Compound	Space group	System	measured	Method	Remark	Electron band mass [m_e]
C$_{12}$H$_{16}$CdN$_{2}$S$_{8}$	#12	+1.6% isotropic strain within the (010) plane	-	DFT (LDA)	-	1.78
O6 Si2 Sn1	#21	+2.4% isotropic strain within the (001) plane	-	mBJ	-	0.83
Nb1 O10 Ta3	#8	-	-	DFT (PBEsol)	doubtful	0.42
Ca1 In2 Se4	#111	-	-	DFT (r2SCAN)	-	0.21
Al4 As4 S1 Zn1	#160	-2.4% isotropic strain within the (0001) plane	-	TASK	-	0.33
Mg2 S4 Sn1	#121	-	-	DFT (r2SCAN)	-	0.40
C34H44	P-1	at 3 GPa	-	HSE06+D3	-	2.24
As2 Ca1 O8 Ti1	#12	-	-	WC	doubtful	1.16
C6H8N2O2	P21/c	-	-	HSE06+D3(BJ)	-	2.49
Ag1 Ca1 F1 Te1	#129	-	-	DFT (PBEsol)	-	0.21
C4HN5	P21/c	+1.6% biaxial strain in the (010) plane	-	r2SCAN+rVV10	-	2.67
Pb4 Se1 Sn4 Te7	#160	-	-	DFT (r2SCAN)	doubtful	0.14
Ba3Lu2Se6	I4/mmm	-	-	TASK	-	0.91
Al7 P4 Sb3	#146	-3% isotropic strain within the (11-20) plane	-	hybrid DFT (HSE06)	-	0.31
C$_{26}$H$_{18}$Se$_{2}$	#2	at 4 GPa	-	DFT (LDA)	doubtful	4.94
Cd1 La1 P1 Te1	#166	-	-	vdW-DF	-	0.13
Ag1 In1 Mn1 Te2	#119	-	-	DFT (PBEsol)	doubtful	0.43
Al2 In3 P1 Sb4	#5	-1.5% isotropic strain within the (001) plane	-	SCAN	-	0.06
LiLa2NbO6	P21/c	-	-	DFT (r2SCAN)	-	2.13
SnSiO4	P312	+3% biaxial strain in the (0001) plane, other dimensions held	-	SCAN+rVV10	-	0.66
beta-cristobalite silicon(IV) oxide	#122	-1.2% isotropic strain within the (100) plane	SiO2 (amorphous): electron mass 0.5 m_e (film, tunnelling effective mass, thermally grown thin oxide, Fowler-Nordheim tunnelling)	hybrid DFT (HSE06)	-	0.55
As2 Ba1 Hf1 O8	#12	-	-	mBEEF	doubtful	0.90
high-temperature hexagonal barium aluminum oxide	-	-2.4% isotropic strain within the (0001) plane	-	hybrid DFT (HSE06)	-	0.45
3R-silver indium oxide	-	-	-	hybrid DFT (HSE06)	-	0.32